Simulation summary

bare ruthenium(0001), reaction Hf(NMe2)4 → C8H23HfN4* + H* (by C-H scission; Hf(NMe2)4 = tetrakis(dimethylamido)hafnium) at a full inhibitor layer of pentanenitrile (bound by BuCN → C5H8N* + ½ H2; 2.5 per nm²), supercell area 1.57 nm², p_gas = 10 Pa by transition-state theory on optB88-vdW//r2SCAN+rVV10 (remark: not checked against measurements; with estimated vibrations) -> Arrhenius activation energy of the reaction from the adsorbed state (250 °C) 0.47 eV, log10 of the rate constant of the reaction from the adsorbed state in s⁻¹ (250 °C) 4.1, log10 of the reverse rate constant in s⁻¹ (250 °C) 8.8, log10 of the reaction probability per collision (250 °C) -6.5
bare TiN(100), reaction Si2Cl6 → Si(SiCl3)Cl2* + Cl* at a full inhibitor layer of butanethiol (bound by BuSH → C4H9S* + ½ H2; 5.6 per nm²), less one molecule per cell,, 1.78 nm² cell, gas at 10 Pa by transition-state theory on r2SCAN+rVV10 (remark: not checked against measurements; from a constrained structure, not a true saddle; the inhibitors move aside, over an unknown barrier; the reference layer relaxed to a lower form; the top may be a constrained point on the way into the layer; with estimated vibrations) -> Arrhenius activation energy of the reaction from the adsorbed state (400 °C) 1.34 eV, log10 of the prefactor of the reaction from the adsorbed state in s⁻¹ (400 °C) 11.8, log10 of the rate constant of the reaction from the adsorbed state in s⁻¹ (400 °C) 1.7, log10 of the forward rate per site in s⁻¹, ignoring the reverse reaction (400 °C) -8.9
bare copper(111), reaction HfCp(OMe)3 → Hf(OMe)3* + C5H5* (HfCp(OMe)3 = (cyclopentadienyl)trimethoxohafnium) at a full inhibitor layer of aniline (bound by aniline → C6H6N* + ½ H2; 5.4 per nm²), less one molecule per cell,, supercell area 1.48 nm², p_gas = 10 Pa by transition-state theory on rev-vdW-DF2//r2SCAN+rVV10 (remark: not checked against measurements; from a constrained structure, not a true saddle; the top may be a constrained point on the way into the layer; with estimated vibrations) -> Arrhenius activation energy of the reaction from the adsorbed state (250 °C) 2.02 eV, log10 of the rate constant of the reaction from the adsorbed state in s⁻¹ (250 °C) -8.6, log10 of the reverse rate constant in s⁻¹ (250 °C) 2.7, log10 of the forward rate per site in s⁻¹, ignoring the reverse reaction (250 °C) -19.1
non-crystalline SiO₂ (OH coverage 4.1 nm⁻²) carrying the adduct of O-H* + Ru(cymene)(chd) → O-Ru(cymene)(chd·H)*, reaction Ru(cymene)(chd·H)* + H2 → RuH(cymene)(chd·H)* + H* (with that H on an atom that held the fragment), supercell area 1.45 nm², p_gas = 10 Pa by transition-state theory on rev-vdW-DF2//r2SCAN+rVV10 (remark: not checked against measurements; a lower path may exist; one patch of a glass that a learned potential made; the precursor's own reaction is doubtful; the slab has a lower form) -> Arrhenius activation energy of the reaction from the adsorbed state (250 °C) 1.07 eV, log10 of the rate constant of the reaction from the adsorbed state in s⁻¹ (250 °C) -0.5, log10 of the forward rate per site in s⁻¹, ignoring the reverse reaction (250 °C) -6.9
bare tungsten(110), reaction Mo(NMe2)4 → C8H23MoN4* + H* (by C-H scission; Mo(NMe2)4 = tetrakis(dimethylamido)molybdenum) at a full inhibitor layer of aniline (bound by aniline → C6H6N* + ½ H2; 2.7 per nm²), supercell area 1.48 nm², p_gas = 10 Pa by transition-state theory on r2SCAN+rVV10 (remark: not checked against measurements; the inhibitors move aside, over an unknown barrier; with estimated vibrations) -> Arrhenius activation energy of the reaction from the adsorbed state (250 °C) 0.90 eV, log10 of the prefactor of the reaction from the adsorbed state in s⁻¹ (250 °C) 8.6, log10 of the rate constant of the reaction from the adsorbed state in s⁻¹ (250 °C) -0.1, log10 of the reverse rate constant in s⁻¹ (250 °C) 5.7, log10 of the reaction probability per collision (250 °C) -12.0
bare molybdenum(110), reaction InCp → C5H4In* + H* (by C-H scission; InCp = (cyclopentadienyl)indium) at a full inhibitor layer of (dimethylamino)trimethylsilane (bound by SiMe3(NMe2) → SiC5H14N* + ½ H2; 2.0 per nm²), supercell area 1.54 nm², p_gas = 10 Pa by transition-state theory on r2SCAN+rVV10 (remark: not checked against measurements; a higher saddle may lie on the way; from a constrained structure, not a true saddle; the inhibitors move aside, over an unknown barrier; the top may be a constrained point on the way into the layer; with estimated vibrations) -> Arrhenius activation energy of the reaction from the adsorbed state (250 °C) 0.42 eV, log10 of the prefactor of the reaction from the adsorbed state in s⁻¹ (250 °C) 12.1, log10 of the rate constant of the reaction from the adsorbed state in s⁻¹ (250 °C) 8.1, log10 of the reverse rate constant in s⁻¹ (250 °C) -7.2, log10 of the reaction probability per collision (250 °C) -5.1
a-HfO₂ (6.7 OH/nm²), reaction [C4H10O3Si]H* + Hf(NMe2)4 → [C4H10O3Si]Hf(NMe2)3* + HNMe2 (Hf(NMe2)4 = tetrakis(dimethylamido)hafnium) at a full inhibitor layer of butyltrihydroxysilane (bound by Si(nBu)(OH)3 + OH* → SiC4H11O3* + H2O; 4.2 per nm²), supercell area 1.19 nm², p_gas = 10 Pa by transition-state theory on r2SCAN+rVV10 (remark: not checked against measurements; one patch of a glass that a learned potential made; the reference layer relaxed to a lower form; with estimated vibrations) -> Arrhenius activation energy of the reaction from the adsorbed state (250 °C) 0.29 eV, log10 of the prefactor of the reaction from the adsorbed state in s⁻¹ (250 °C) 9.4, log10 of the rate constant of the reaction from the adsorbed state in s⁻¹ (250 °C) 6.5, log10 of the reverse rate constant in s⁻¹ (250 °C) 5.0, log10 of the reaction probability per collision (250 °C) -6.4
amorphous Al2O3 with 7.2 F per nm², reaction Mo(PhEt)2 → Mo(PhEt)* + PhEt (Mo(PhEt)2 = bis(ethylbenzene)molybdenum), 2.22 nm² cell, gas at 10 Pa by transition-state theory on rev-vdW-DF2//r2SCAN+rVV10 (remark: this method missed its lab check on sticking probabilities; a higher saddle may lie on the way; a lower path may exist; one patch of a glass that a learned potential made; the saddle covers only part of the step; the slab has a lower form) -> Arrhenius activation energy of the reaction from the adsorbed state (250 °C) 2.24 eV, log10 of the rate constant of the reaction from the adsorbed state in s⁻¹ (250 °C) -7.9, log10 of the reverse rate constant in s⁻¹ (250 °C) 11.7
bare C54-TiSi2(001), reaction MoCl5 → MoCl4* + Cl* at a full inhibitor layer of ethanol (bound by EtOH → C2H5O* + H*; 5.1 per nm²), less one molecule per cell,, 1.57 nm² cell, gas at 10 Pa by transition-state theory on rev-vdW-DF2//r2SCAN+rVV10 (remark: not checked against measurements; from a constrained structure, not a true saddle; the inhibitors move aside, over an unknown barrier; the slab has a lower form; the top may be a constrained point on the way into the layer; with estimated vibrations) -> Arrhenius activation energy of the reaction from the adsorbed state (400 °C) 1.41 eV, log10 of the rate constant of the reaction from the adsorbed state in s⁻¹ (400 °C) 3.0, log10 of the reverse rate constant in s⁻¹ (400 °C) -3.3, log10 of the reaction probability per collision (400 °C) -1.3
amorphous Si3N4 with 4.3 F and 4.3 NH per nm², reaction Ru(PhEt)(Et-chd) → Ru(PhEt)* + Et-chd (Ru(PhEt)(Et-chd) = (1-ethyl-1,4-cyclohexadiene)(ethylbenzene)ruthenium), 1.16 nm² cell, gas at 10 Pa by transition-state theory on HSE06-D3(BJ)//r2SCAN+rVV10 (remark: r2SCAN+rVV10 missed its lab check on sticking probabilities; a higher saddle may lie on the way; a lower path may exist; an approximate top, which may be no true saddle; crowded by its periodic images; its edge-sharing tetrahedra may be unusually reactive; one patch of a glass that a learned potential made; the slab has a lower form) -> Arrhenius activation energy of the reaction from the adsorbed state (250 °C) 2.05 eV, log10 of the rate constant of the reaction from the adsorbed state in s⁻¹ (250 °C) -5.9
dimerized Si(100)-(2×1) surface saturated with one H atom per dimer atom, reaction Si-H* + MoO2(acac)2 → Si-(MoO2(acac)2·H)* (MoO2(acac)2 = bis(acetylacetonato)dioxomolybdenum), supercell area 2.36 nm², p_gas = 10 Pa by transition-state theory on rev-vdW-DF2//r2SCAN+rVV10 (remark: this method missed its lab check on sticking probabilities; a spin crossing wasn't calculated; the path was followed in a higher electronic state) -> Arrhenius activation energy of the reaction from the adsorbed state (250 °C) 0.88 eV, log10 of the rate constant of the reaction from the adsorbed state in s⁻¹ (250 °C) 3.3, log10 of the reverse rate constant in s⁻¹ (250 °C) 0.2, log10 of the reaction probability per collision (250 °C) -8.6